{"formula": "tetragonal YbFe2Ge2", "sg": "I4/mmm, tetragonal", "case": "ferromagnetic (001) planes stacked antiferromagnetically", "xc": "HSE", "remark": "doubtful", "D(E) averaged from about 0.4 eV below to about 0.4 eV above EF [states/eV per atom]": 0.459}
{"formula": "tetragonal Zr2N2O", "sg": "I4/mmm, tetragonal", "case": "+3% biaxial (100) strain at constant perpendicular cell length", "xc": "HSE", "remark": "doubtful", "hole conductivity effective mass (directional harmonic mean) [m0]": 0.737}